Crystal & Symmetry & Case & Method & Remark & Result \\
\hline
α-gallium nitride & - & zinc–lithium complex (ZnGa–LiGa), total spin moment of 1 μB in the 0 charge state and 2 μB in the -1 charge state, with a metastable structure in the -1 charge state & HSE06 & - & mass-weighted displacement ΔQ between the charge states (0/-1) 3.24 amu^½ Å; largest displacement of an atom between the charge states (0/-1) 0.32 Å \\
4H-silicon carbide & - & vacant carbon site neighboring vanadium incorporated on the silicon sublattice, h site of C, k site of Si, net magnetization 1 μB in the +2 charge state and 2 μB in the +1 charge state, +1 charge state in a metastable structure & r2SCAN & - & mass-weighted displacement ΔQ between the charge states (+2/+1) 1.06 amu^½ Å; largest displacement of an atom between the charge states (+2/+1) 0.12 Å \\
monoclinic hafnium oxide & P2₁/c, No. 14 & tin–carbon complex (SnHf–CO), oxygen site having 3 hafnium neighbours, mean distance 2.08 Å, excess of spin-up over spin-down worth 0 μB at charge +2 and 1 μB at charge +1, charge +2 relaxed to a metastable form & DD-r²SCAN & a lower electronic state was found; one charge is never the lowest (negative U) & mass-weighted displacement ΔQ between the charge states (+2/+1) 2.97 amu^½ Å; largest displacement of an atom between the charge states (+2/+1) 0.22 Å \\
sapphire (alumina) & - & vacancy–gallium complex (VO–GaAl), total magnetic moment 1 μB for q = -1 and 0 μB for q = -2 & DD-r²SCAN & - & mass-weighted displacement ΔQ between the charge states (-1/-2) 3.54 amu^½ Å; largest displacement of an atom between the charge states (-1/-2) 0.37 Å \\
beta-Si3N4 & P63/m & Hf on Si's site next to a vacancy of N, on the N site with 3 Si neighbours at a mean 1.73 Å, net spin 0 μB at charge +1 and 1 μB at charge 0 & DD-r²SCAN & - & mass-weighted displacement ΔQ between the charge states (+1/0) 2.19 amu^½ Å; largest displacement of an atom between the charge states (+1/0) 0.15 Å \\